DFT results

When a sheet of LiH2N (C2/c) (3 layers) is calculated with GLLB-SC, the hole conductivity effective mass (directional harmonic mean) is 1.167 m0.
We ran DD-RSH-CAM on Cl substituting for O (site 2 of 2) in NaZnSO4F (C2/c) (1 in 16) and found that its calculated maximum gap around the Fermi energy is 4.990 eV, its calculated energy gap between occupied and unoccupied states is 4.990 eV, its total magnetic moment per cell is 1 μB and its max. atomic spin moment m$_{s}$ is 0.169 μB.